DFT results

Within r2SCAN meta-GGA, AlSr2Si3 (Imm2) is found to have an ε_2 at 0.5 eV excluding the intraband (Drude) term of 27, an ε_2 at 0.75 eV excluding the intraband (Drude) term of 22, an ε_2 at 1 eV excluding the intraband (Drude) term of 24, an ε_2 at 1.25 eV excluding the intraband (Drude) term of 20, an ε_2 at 1.5 eV excluding the intraband (Drude) term of 15 and an ε_2 at 2 eV excluding the intraband (Drude) term of 9.9.
Rh6CaSiSb3 (P-6m2) was studied in r2SCAN meta-GGA, where its ε_2 at 0.5 eV excluding the intraband (Drude) term equals 36, its ε_2 at 0.75 eV excluding the intraband (Drude) term equals 29, its ε_2 at 1 eV excluding the intraband (Drude) term equals 22, its ε_2 at 1.25 eV excluding the intraband (Drude) term equals 26, its ε_2 at 1.5 eV excluding the intraband (Drude) term equals 25 and its ε_2 at 2 eV excluding the intraband (Drude) term equals 19.
Ni5BaGe2 (Immm) was studied in r2SCAN meta-GGA, where its ε_2 at 3 eV excluding the intraband (Drude) term equals 9.3 and its ε_2 at 5 eV excluding the intraband (Drude) term equals 5.4.
InZnMg (P63/mmc) was studied in r2SCAN meta-GGA, where its ε_2 at 3 eV excluding the intraband (Drude) term equals 7.0 and its ε_2 at 5 eV excluding the intraband (Drude) term equals 1.3.
SnYLa2O (P4/mmm) was studied in r2SCAN meta-GGA, where its ε_2 at 0.5 eV excluding the intraband (Drude) term equals 45, its ε_2 at 0.75 eV excluding the intraband (Drude) term equals 42, its ε_2 at 1 eV excluding the intraband (Drude) term equals 28, its ε_2 at 1.25 eV excluding the intraband (Drude) term equals 23, its ε_2 at 1.5 eV excluding the intraband (Drude) term equals 13 and its ε_2 at 2 eV excluding the intraband (Drude) term equals 11.
Within r2SCAN+rVV10, La6P2NSe3 (C2/m) is found to have an ε_2 at 0.5 eV excluding the intraband (Drude) term of 15, an ε_2 at 0.75 eV excluding the intraband (Drude) term of 11, an ε_2 at 1 eV excluding the intraband (Drude) term of 5.3, an ε_2 at 1.25 eV excluding the intraband (Drude) term of 2.4, an ε_2 at 1.5 eV excluding the intraband (Drude) term of 1.3 and an ε_2 at 2 eV excluding the intraband (Drude) term of 0.81.
Nb3AsS3 (P63/m) was studied in r2SCAN meta-GGA, where its ε_2 at 3 eV excluding the intraband (Drude) term equals 9.7 and its ε_2 at 5 eV excluding the intraband (Drude) term equals 9.2.
GaCu2La (R-3m) was studied in r2SCAN meta-GGA, where its ε_2 at 3 eV excluding the intraband (Drude) term equals 7.5 and its ε_2 at 5 eV excluding the intraband (Drude) term equals 6.4.